## bare W(110), reaction HfCp(NMe2)3 → Hf(C5H5)(NMe2)2* + NMe2* (HfCp(NMe2)3 = (cyclopentadienyl)tris(dimethylamido)hafnium) at a full inhibitor layer of N,N-dimethylaniline (bound by PhNMe2 → C8H10N* + ½ H2; 2.0 per nm²), 1.48 nm² cell
r2SCAN+rVV10 results
remark: not checked against measurements; from a constrained structure, not a true saddle
apparent barrier (transition state vs. separated reactants): 5.80 eV
transition-state energy relative to the adsorbed state: 6.73 eV
ΔE_TS, inhibited minus uninhibited surface, each at its best site: 8.77 eV

## amorphous Si3N4 with 4.3 NH2 and 4.3 NH per nm², reaction [C5H7O2]* + Ru(EtCp)(NC4H4) → EtCp* + [C5H7O2]Ru(NC4H4) (Ru(EtCp)(NC4H4) = (ethylcyclopentadienyl)(pyrrolyl)ruthenium) at a full inhibitor layer of acetylacetone (enol) (bound by Hacac + NH2* → C5H7O2* + NH3; 3.4 per nm²), 1.16 nm² cell
rev-vdW-DF2//r2SCAN+rVV10 results
remark: not checked against measurements; from a constrained structure, not a true saddle; its edge-sharing tetrahedra may be unusually reactive; one patch of a glass that a learned potential made; the slab has a lower form
apparent barrier (transition state vs. separated reactants): 6.63 eV
transition-state energy relative to the adsorbed state: 7.27 eV

## amorphous Al2O3 film surface with an areal OH density of 7.2/nm², reaction [C6H6N]* + Mo(cht)(CO)3 → [C6H6N]Mo(cht)(CO)2* + CO (Mo(cht)(CO)3 = tricarbonyl(cycloheptatriene)molybdenum) at a full inhibitor layer of aniline (bound by aniline + OH* → C6H6N* + H2O; 4.5 per nm²), less one molecule per cell,, in-plane cell area 1.11 nm²
optB88-vdW//r2SCAN+rVV10 results
remark: not checked against measurements; a spectator ligand has slipped on or left its metal; from a constrained structure, not a true saddle; one patch of a glass that a learned potential made; the slab has a lower form
apparent barrier (transition state vs. separated reactants): 1.32 eV
transition-state energy relative to the adsorbed state: 2.17 eV

## amorphous SiO2 film surface with an areal OH density of 4.1/nm², reaction [C6H5O3P]H* + MoCl5 → [C6H5O3P]MoCl4* + HCl at a full inhibitor layer of phenylphosphonic acid (bound by PhPO3H2 + OH* → PC6H6O3* + H2O; 3.4 per nm²), less one molecule per cell,, in-plane cell area 1.45 nm²
HSE06-D3(BJ)//r2SCAN+rVV10 results
remark: not checked against measurements; from a constrained structure, not a true saddle; one patch of a glass that a learned potential made; the products lie above the transition state; the slab has a lower form
apparent barrier (transition state vs. separated reactants): -0.33 eV

## bare ruthenium(0001), reaction Hf(NMe2)4 → C8H23HfN4* + H* (by C-H scission; Hf(NMe2)4 = tetrakis(dimethylamido)hafnium) at a full inhibitor layer of acetic acid (bound by AcOH → C2H3O2* + ½ H2; 7.6 per nm²), in-plane cell area 1.57 nm²
optB88-vdW//r2SCAN+rVV10 results
remark: not checked against measurements; a higher saddle may lie on the way; the inhibitors move aside, over an unknown barrier
apparent barrier (transition state vs. separated reactants): 2.21 eV
transition-state energy relative to the adsorbed state: 2.98 eV
ΔE_TS, inhibited minus uninhibited surface, each at its best site: 4.93 eV